{"compound": "Ni3Ta2", "space_group": "P4/nmm, No. 129", "system": "(001)-plane biaxial strain: +1%, cell clamped out of plane", "method": "DFT (r2SCAN)", "mean distance to the nearest neighbour [Å]": 2.594, "shortest distance from Ni to its first shell of neighbours [Å]": 2.592, "longest distance from Ni to its first shell of neighbours [Å]": 2.633}
{"compound": "Sn2Co4Mo3", "space_group": "P-3m1, No. 164", "system": "under +1.12% shear between [1-100] and [0001]", "method": "DFT (r2SCAN)", "mean distance to the nearest neighbour [Å]": 2.619, "shortest distance from Mo to its first shell of neighbours [Å]": 2.616, "longest distance from Mo to its first shell of neighbours [Å]": 3.086}
{"compound": "TiSOCl6", "space_group": "P-1", "system": "-3% biaxial strain in the (001) plane, other dimensions held", "method": "r2SCAN+D3(BJ)", "mean distance to the nearest neighbour [Å]": 2.031, "shortest distance from S to its first shell of neighbours [Å]": 1.461, "longest distance from S to its first shell of neighbours [Å]": 1.461}
{"compound": "SnO2", "space_group": "Fd-3m", "system": "+1.5% shear strain between [110] and [001]", "method": "DFT (r2SCAN)", "mean distance to the nearest neighbour [Å]": 2.098, "shortest distance from Sn to its first shell of neighbours [Å]": 2.094, "longest distance from Sn to its first shell of neighbours [Å]": 2.106}
{"compound": "Nb4VC4", "space_group": "I4/m", "system": "on the lattice of Nb4ZrC4", "method": "DFT (r2SCAN)", "mean distance to the nearest neighbour [Å]": 2.121, "mean distance from the V site to its 4 nearest neighbours [Å]": 2.225}
{"compound": "Al2RhNi", "space_group": "Imm2, No. 44", "system": "lattice fixed to that of NiAgAl2", "method": "DFT (r2SCAN)", "mean distance to the nearest neighbour [Å]": 2.610, "mean distance from the Rh site to its 12 nearest neighbours [Å]": 2.728}
{"compound": "CdCo3Ca2", "space_group": "R-3m, No. 166", "system": "UUD spin structure", "method": "DFT-PBEsol", "mean distance to the nearest neighbour [Å]": 2.718}
{"compound": "Ni4Co3", "space_group": "R3, No. 146", "system": "under +4.5% shear between [1-100] and [0001]", "method": "DFT-PBEsol", "mean distance to the nearest neighbour [Å]": 2.392, "shortest distance from Ni to its first shell of neighbours [Å]": 2.388, "longest distance from Ni to its first shell of neighbours [Å]": 2.499}
{"compound": "Fe3Ti13", "space_group": "Amm2, No. 38", "method": "DFT-PBEsol", "remark": "doubtful: the cells may differ in a second way, such as a distortion that only some of them made, so their differences needn't come from the stated change", "mean distance to the nearest neighbour [Å]": 2.562, "lattice constant a [Å]": 8.372, "lattice constant b [Å]": 6.502, "lattice constant c [Å]": 8.781, "mean distance from the Ti site to its 12 nearest neighbours [Å]": 2.807}
{"compound": "CuTmGe", "space_group": "P63mc, No. 186", "system": "uniaxial [11-20] strain of +2.4%, laterally clamped", "method": "DFT-PBEsol", "mean distance to the nearest neighbour [Å]": 2.606, "shortest distance from Cu to its first shell of neighbours [Å]": 2.437, "longest distance from Cu to its first shell of neighbours [Å]": 2.464}
{"compound": "ordered Al4.5In1.5N", "space_group": "P-3m1, No. 164", "system": "lattice fixed to that of Sc9In3N2", "method": "DFT (r2SCAN)", "mean distance to the nearest neighbour [Å]": 2.511, "mean distance from the Al site to its first shell of neighbours [Å]": 2.436}
{"compound": "SnTlFe6", "space_group": "P4/mmm, No. 123", "system": "lattice fixed to that of Fe6AlSn", "method": "DFT-PBEsol", "mean distance to the nearest neighbour [Å]": 2.498, "mean distance from the Tl site to its 8 nearest neighbours [Å]": 2.528}
{"compound": "SnMoTe4", "space_group": "Cmc21, No. 36", "system": "lattice fixed to that of ZrSnTe4", "method": "r2SCAN+rVV10", "mean distance to the nearest neighbour [Å]": 2.878, "mean distance from the Mo site to its 8 nearest neighbours [Å]": 2.905}
{"compound": "6H-Ta2Ba4O9", "space_group": "P63/m, No. 176", "system": "uniaxial [1-100] strain of +2.4%, laterally clamped", "method": "DFT (r2SCAN)", "mean distance to the nearest neighbour [Å]": 2.159, "shortest distance from Ta to its first shell of neighbours [Å]": 1.896, "longest distance from Ta to its first shell of neighbours [Å]": 1.900}
{"compound": "1T-HfTe2", "space_group": "P-3m1, No. 164", "system": "under +1.5% shear between [1-100] and [11-20]", "method": "r2SCAN+D3(BJ)", "mean distance to the nearest neighbour [Å]": 2.871, "shortest distance from Hf to its first shell of neighbours [Å]": 2.871, "longest distance from Hf to its first shell of neighbours [Å]": 2.884}
{"compound": "AgAu5Sb", "space_group": "P4/mmm, No. 123", "system": "(100)-plane biaxial strain: -4.5%, cell clamped out of plane", "method": "DFT (r2SCAN)", "mean distance to the nearest neighbour [Å]": 2.770, "shortest distance from Sb to its first shell of neighbours [Å]": 2.743, "longest distance from Sb to its first shell of neighbours [Å]": 2.765}
{"compound": "SnAuSr2", "space_group": "Amm2, No. 38", "system": "lattice fixed to that of Sr2AuAl", "method": "DFT (r2SCAN)", "mean distance to the nearest neighbour [Å]": 2.983, "mean distance from the Sn site to its 2 nearest neighbours [Å]": 2.734}
{"compound": "Pb2ScLiO6", "space_group": "R3, No. 146", "system": "lattice fixed to that of LiTiPb2O6", "method": "DFT (r2SCAN)", "mean distance to the nearest neighbour [Å]": 2.086, "mean distance from the Sc site to its 6 nearest neighbours [Å]": 2.127}
{"compound": "BN", "space_group": "F-43m", "system": "+1.2% shear strain between [110] and [001]", "method": "hybrid DFT (HSE06)", "mean distance to the nearest neighbour [Å]": 1.550, "shortest distance from N to its first shell of neighbours [Å]": 1.550, "longest distance from N to its first shell of neighbours [Å]": 1.566}
{"compound": "Pt3Pd5V4", "space_group": "C2, No. 5", "system": "(001)-plane biaxial strain: +4.5%, cell clamped out of plane", "method": "DFT (r2SCAN)", "mean distance to the nearest neighbour [Å]": 2.694, "shortest distance from V to its first shell of neighbours [Å]": 2.668, "longest distance from V to its first shell of neighbours [Å]": 3.032}
{"compound": "CrW2TiN4", "space_group": "P3m1, No. 156", "system": "(0001)-plane biaxial strain: -3.6%, cell clamped out of plane", "method": "DFT (r2SCAN)", "mean distance to the nearest neighbour [Å]": 2.079, "shortest distance from Cr to its first shell of neighbours [Å]": 1.986, "longest distance from Cr to its first shell of neighbours [Å]": 2.061}
{"compound": "Co2HfZr2S8", "space_group": "C2/m", "system": "on the lattice of Mn2HfZr2S8", "method": "DFT-PBEsol", "mean distance to the nearest neighbour [Å]": 2.391, "mean distance from the Co site to its 5 nearest neighbours [Å]": 2.350}
{"compound": "CuNi3Co3", "space_group": "Cm, No. 8", "system": "lattice fixed to that of Co3Pt3Cu", "method": "DFT (r2SCAN)", "mean distance to the nearest neighbour [Å]": 2.582, "mean distance from the Ni site to its 12 nearest neighbours [Å]": 2.644}
{"compound": "Ba2SOCl2", "space_group": "C2, No. 5", "system": "lattice fixed to that of Ca2SOCl2", "method": "HSE06+D3", "mean distance to the nearest neighbour [Å]": 2.330}
{"compound": "Sc2PAlO6", "space_group": "R3, No. 146", "system": "lattice fixed to that of Sc2VAlO6", "method": "DFT (r2SCAN)", "mean distance to the nearest neighbour [Å]": 1.753, "mean distance from the P site to its 6 nearest neighbours [Å]": 2.127}
{"compound": "ErTaO4", "space_group": "P2/c", "system": "on the lattice of ScTaO4", "method": "DFT-PBEsol", "mean distance to the nearest neighbour [Å]": 1.941, "mean distance from the Er site to its 6 nearest neighbours [Å]": 2.222}
{"compound": "Zr3S4Se2", "system": "sheet", "method": "DFT-PBEsol", "mean distance to the nearest neighbour [Å]": 2.568, "height between the outermost atoms [Å]": 3.244, "lattice constant a [Å]": 3.667, "lattice constant b [Å]": 19.05, "mean distance from the Zr site to its 6 nearest neighbours [Å]": 2.592}
{"compound": "TlBa2O3F", "space_group": "P4/nmm, No. 129", "system": "lattice fixed to that of Ba2InO3F", "method": "hybrid DFT (HSE06)", "mean distance to the nearest neighbour [Å]": 2.318, "mean distance from the Tl site to its 5 nearest neighbours [Å]": 2.143}
{"compound": "AlVTi", "space_group": "I4mm, No. 107", "system": "lattice fixed to that of CoVAl", "method": "DFT-PBEsol", "mean distance to the nearest neighbour [Å]": 2.491, "mean distance from the Ti site to its 12 nearest neighbours [Å]": 2.620}
{"compound": "Zn3Co", "space_group": "I4/mmm, No. 139", "system": "lattice fixed to that of CoNi3", "method": "DFT-PBEsol", "mean distance to the nearest neighbour [Å]": 2.440, "mean distance from the Zn site to its 12 nearest neighbours [Å]": 2.448}
{"compound": "Au4Hf", "space_group": "I4/mmm, No. 139", "system": "lattice fixed to that of NbAu4", "method": "DFT (r2SCAN)", "mean distance to the nearest neighbour [Å]": 2.890, "mean distance from the Hf site to its 12 nearest neighbours [Å]": 2.903}
{"compound": "Gd2Sn2O7", "space_group": "Fd-3m", "system": "+1.8% shear strain between [110] and [001]", "method": "DFT-PBEsol", "mean distance to the nearest neighbour [Å]": 2.114, "shortest distance from O to its first shell of neighbours [Å]": 2.052, "longest distance from O to its first shell of neighbours [Å]": 2.275}